First-principles data

* Na2MgI2Br2 (Cmmm): r2SCAN+rVV10 Mg NQCC (absolute value) 0.416 MHz, highest nuclear quadrupole resonance frequency of magnesium 0.123 MHz, principal component of the electric field gradient at the iodine site -7.51 ×10²¹ V/m², (Vxx − Vyy)/Vzz at the I site 0.40, I NQCC (absolute value) 125 MHz, highest nuclear quadrupole resonance frequency of iodine 36.4 MHz
* barium cobalt americium sulfide (BaCoAm₂S₅) (I4/mcm, tetragonal): r2SCAN meta-GGA Co NQCC (absolute value) 85.0 MHz, highest nuclear quadrupole resonance frequency of cobalt 18.2 MHz
* cesium beryllium arsenide (CsBeAs) (C2/m, monoclinic): r2SCAN+rVV10 Be NQCC (absolute value) 1.08 MHz, highest nuclear quadrupole resonance frequency of beryllium 0.542 MHz, principal component of the electric field gradient at the arsenic site 3.63 ×10²¹ V/m², (Vxx − Vyy)/Vzz at the As site 0.37, As NQCC (absolute value) 27.3 MHz, highest nuclear quadrupole resonance frequency of arsenic 14.0 MHz
* TaNbC (C2/m): r2SCAN meta-GGA Nb NQCC (absolute value) 24.0 MHz, highest nuclear quadrupole resonance frequency of niobium 3.99 MHz, principal component of the electric field gradient at the carbon site 0.00 ×10²¹ V/m²
* Sc₂CuZn intermetallic (P4/mmm, tetragonal): r2SCAN meta-GGA Cu NQCC (absolute value) 4.47 MHz, highest nuclear quadrupole resonance frequency of copper 2.24 MHz, principal component of the electric field gradient at the zinc site -0.46 ×10²¹ V/m², (Vxx − Vyy)/Vzz at the Zn site 0.00, Zn NQCC (absolute value) 1.36 MHz, highest nuclear quadrupole resonance frequency of zinc 0.408 MHz
* Mg₂Zr₃Rh₃ intermetallic (P6₃/mcm, hexagonal): r2SCAN meta-GGA Zr NQCC (absolute value) 19.2 MHz, highest nuclear quadrupole resonance frequency of zirconium 5.76 MHz, principal component of the electric field gradient at the rhodium site -5.68 ×10²¹ V/m², (Vxx − Vyy)/Vzz at the Rh site 0.06
* COSn₂Ti₄ (P-3m1, trigonal): r2SCAN meta-GGA O NQCC (absolute value) 1.18 MHz, highest nuclear quadrupole resonance frequency of oxygen 0.354 MHz
* Sc₈PdZn₂ intermetallic (C2/m, monoclinic): r2SCAN meta-GGA Zn NQCC (absolute value) 12.5 MHz, highest nuclear quadrupole resonance frequency of zinc 3.69 MHz
* SrCuMn2Se4 (Cmcm): r2SCAN meta-GGA Cu NQCC (absolute value) 14.1 MHz, highest nuclear quadrupole resonance frequency of copper 8.00 MHz, principal component of the electric field gradient at the manganese site 0.51 ×10²¹ V/m², (Vxx − Vyy)/Vzz at the Mn site 0.10, Mn NQCC (absolute value) 4.04 MHz, highest nuclear quadrupole resonance frequency of manganese 1.21 MHz
* KO₁₂P₃Th₂ (C2/c, monoclinic): r2SCAN meta-GGA Th NQCC (absolute value) 1910 MHz, highest nuclear quadrupole resonance frequency of thorium 512 MHz
* MgAu₃Zn₃ intermetallic (R-3, rhombohedral): r2SCAN meta-GGA Zn NQCC (absolute value) 15.8 MHz, highest nuclear quadrupole resonance frequency of zinc 4.63 MHz
* lutetium bismuth cadmium oxide (LuBiCd₂O₆) (R-3, rhombohedral): r2SCAN meta-GGA Bi NQCC (absolute value) 46.7 MHz, highest nuclear quadrupole resonance frequency of bismuth 7.78 MHz, principal component of the electric field gradient at the cadmium site 17.3 ×10²¹ V/m², (Vxx − Vyy)/Vzz at the Cd site 0.00, principal component of the electric field gradient at the oxygen site 8.08 ×10²¹ V/m², (Vxx − Vyy)/Vzz at the O site 0.49